DFT results

## KBa₆TiRu₄O₁₈ (space group P-3m1), face: (0 0 1)
r²SCAN+rVV10, with faces that a learned potential relaxed and DFT didn't results
formation energy of a 5 nm nanoparticle from MLIP-relaxed slabs (no DFT relaxation): -2.259 eV/atom

## digallium pentatelluride (space group I4/m)
r²SCAN+rVV10, with faces that a learned potential relaxed and DFT didn't results
formation energy of a 5 nm nanoparticle from MLIP-relaxed slabs (no DFT relaxation): -0.191 eV/atom

## zincblende mercury selenide
r²SCAN+rVV10, with faces that a learned potential relaxed and DFT didn't results
formation energy of a 5 nm nanoparticle from MLIP-relaxed slabs (no DFT relaxation): -0.160 eV/atom

## CsY₂Zr₃N₆ (space group P-3m1), face: (0 1 4)
r²SCAN+rVV10, with faces that a learned potential relaxed and DFT didn't results
formation energy of a 5 nm nanoparticle from MLIP-relaxed slabs (no DFT relaxation): -1.672 eV/atom

## CuTi₃N₂ (space group P6₃/mmc)
r²SCAN, with faces that a learned potential relaxed and DFT didn't results
formation energy of a 5 nm nanoparticle from MLIP-relaxed slabs (no DFT relaxation): -1.112 eV/atom

## NaHf2RuBi2 (space group P4/mmm)
r²SCAN, with faces that a learned potential relaxed and DFT didn't results
formation energy of a 5 nm nanoparticle from MLIP-relaxed slabs (no DFT relaxation): -0.262 eV/atom

## KSc2B2O2 (space group R-3m)
r²SCAN+rVV10, with faces that a learned potential relaxed and DFT didn't results
formation energy of a 5 nm nanoparticle from MLIP-relaxed slabs (no DFT relaxation): -1.951 eV/atom

## SrNi₄O₈ (space group R-3m), face: (0 0 1)
r²SCAN+U, with faces that a learned potential relaxed and DFT didn't results
formation energy of a 5 nm nanoparticle from MLIP-relaxed slabs (no DFT relaxation): -1.154 eV/atom